First-principles data

At the DFT (LDA) level, the (11-20) surface plane of Li2S (dilithium sulfide) [P63/mmc] (3.9 Å slab) shows a theoretical bandgap energy of 2.92 eV. At the DFT (r2SCAN) level, the (001) surface of Ba2TaO4 [I4/mmm] (19.9 Å film) shows a mean nearest-neighbour (NN) spacing of 2.226 Å, a film thickness t from the outermost nuclear positions of 17.55 Å and a shortest interatomic distance of 1.953 Å. According to HISS, SrCa5Se6 [C2/m] has a theoretical bandgap energy of 3.45 eV. At the DFT (LDA) level, NbMoCo2Si2 [Pmn21] (remark: doubtful: it includes the strain energy of another functional's geometry) shows an E_mix (ref. NbCoSi and MoCoSi, both Pnma) of -5.451 meV per atom. According to DFT (LDA), Sb replacing S (Sb_S) (site 4 of 6) in HfSnS3Se [P3m1] (1/18 substitution) (remark: doubtful: the moment doesn't fit the electron count, so bands are partly filled on this k-mesh) has a theoretical gap between the highest occupied and lowest unoccupied levels of 0.000 eV. At the DFT-PBEsol level, the (101) surface plane of AlSb (aluminium antimonide) [P42/mnm] (11.3 Å slab) shows a specific surface energy of 0.56 J/m². At the PET-MAD-S 1.6 (machine-learned potential) level, a (100)-oriented Al6AsSb5 surface [C2] (6.4 Å slab) shows a specific surface energy of 0.67 J/m². At the rVV10 level, ordered PtS0.8Se1.2 [P3m1] shows a single-crystal elastic constant C33 of 37.86 GPa, a single-crystal elastic constant C44 of 27.87 GPa and a Poisson's ratio from the Hill-averaged bulk and shear moduli of 0.245. At the hybrid DFT (HSE06) level, a (010)-oriented Cs2TeO2F4 surface [C2/m] (6.3 Å slab) shows a valence band maximum below the vacuum level of 6.82 eV. According to DFT (r2SCAN), a neutral Pt vacancy (site 4 of 5) in MgHfPt14 [P4/mmm] (32-atom cell) has an average displacement of first-nearest-neighbor atoms away from the defect site of -0.051 Å and a largest displacement of a host atom of 0.111 Å. At the DFT (r2SCAN) level, Sc4PdZnAl2 [R-3m] shows a N(E) within ~0.4 eV of EF of 0.591 states/eV per atom. At the PBEsol+DMFT level, the (001) surface of Ca3FeN3 [Cmcm] (12.4 Å film) shows a largest long-lived d-shell local moment in the paramagnetic state of 2.863 μ_B and a largest instantaneous d-shell magnetic moment of 3.107 μ_B.